## α-quartz silicon(IV) oxide in P3₂21, (0001) face, 9.1 Å thick layer
PBEsol results
electron affinity χ: 4.7 eV
experiment: SiO2 (amorphous): electron affinity = 0.9 eV (300 K, approximate)

## ordered LiTa₀.₅Nb₀.₅O₃ in R3
LDA results
remark: doubtful: it includes the strain energy of another functional's geometry
E_form: -3.0 eV/atom

## magnesium monoxide (MgO), (110) face, 22.5 Å thick layer
HSE03 results
calculated smallest direct gap: 3.239 eV
experiment: bulk MgO (Fm-3m): band gap = 7.7 eV (direct, optical)

## GeBi₂Se₂Te₂ in R3m, 2D slab, thickness of 2 layers
r2SCAN+rVV10 results
remark: doubtful
work function φ: 6.1 eV

## TiTaMo4 in Amm2, Nb substituting for Ti, 1 in 6
PBE results
lattice constant a: 4.490 angstrom
b: 3.194 angstrom
unit-cell parameter c: 13.56 angstrom
average of the 14 shortest interatomic distances from the doping site: 2.953 angstrom
relative variation of the volume per atom: 0.328 %

## ordered Ga₀.₅Al₀.₅Te in P3m1
PBE+D3(BJ) results
elastic stiffness constant C13: 9.79 GPa
elastic stiffness constant C33: 33.62 GPa
elastic stiffness constant C44: 10.20 GPa
νH: 0.236

## orthorhombic BaF2 in Pnma, (010) surface, 6.2 Å film
PBEsol results
remark: doubtful: it includes the strain energy of another functional's geometry
E_surf: 0.6 J/m²
experiment: BaF2 (fluorite, Fm-3m): surface energy = 0.28 J/m² (controlled cleavage)

## VAlO₃ in R3̄, (0001) face, 9.1 Å thick layer
r²SCAN results
remark: doubtful: it includes the strain energy of another functional's geometry
E_surf: 1.9 J/m²

## La₃YSc₄O₁₂ in Pm
PBEsol results
mean interatomic distance between lanthanum and its 8 nearest neighbouring atoms: 2.587 angstrom
mean interatomic distance between yttrium and its 8 nearest neighbouring atoms: 2.494 angstrom

## ordered Cs₀.₅Na₀.₅Cl in R3̄m, (112̄0) face, 6.7 Å thick layer
HSE06@PBE results
calculated smallest direct gap: 5.218 eV

## WHfMo₂Se₈ in Pmm2
PBE+D3(BJ) results
volume: 21 A^3/atom

## GaAl₅AsP₅ in Pmm2
PBE results
average ε∞: 8.766
n_avg (long-wavelength limit, mean over directions): 2.961